compound & symmetry & case & functional & remark & result \\
\hline
Cs3RbSe2 & Fmmm & - & r2SCAN & - & formation energy -1.28 eV/atom \\
CSe2 & R-3m & - & rVV10 & - & computed band gap 1.77 eV \\
Ti3Si & Fm-3m & - & LDA (VWN) & doubtful: the smearing may have much effect on the result & density of states within about 0.2 eV of the Fermi level 1.722 states/eV per atom; spin polarisation near the Fermi level -4.61 %; largest spin moment on one atom 0.160 μB \\
LiLuNiSn & F-43m & - & PBEsol & without LO-TO splitting & highest zone-center phonon 403 cm-1 \\
Pb2AgCuS2F2 & P-4m2 & - & PBEsol & - & volume 17.5 Å³/atom \\
Pt3Cu5 & I-4m2 & - & HSE06 & - & computed band gap 0.00 eV \\
AuAlS2 & P4_2/m & - & DD-r2SCANH & - & computed band gap 5.38 eV \\
2H-TaTe2 & - & - & r2SCAN+D3(BJ) & - & density of states within about 0.2 eV of the Fermi level 0.889 states/eV per atom \\
monoclinic AlNbO4 & - & uniaxially strained by +0.8% along [010] & r2SCAN & - & volume 11.8 Å³/atom \\
Hf5Sb4 & I4/m & at the lattice parameters of Hf5Bi4 & r2SCAN & - & density of states within about 0.2 eV of the Fermi level 0.859 states/eV per atom \\
GaAl3N4 & R3m & - & r2SCAN & - & shear modulus (Hill average) 126.9 GPa; Young's modulus (Hill average) 316.4 GPa; elastic constant C11 419.2 GPa; elastic constant C12 122.9 GPa; elastic constant C13 82.88 GPa \\
Nb5Ru & P4/mmm & (001) plane strained biaxially by +2% & PBEsol & - & computed band gap 0.00 eV \\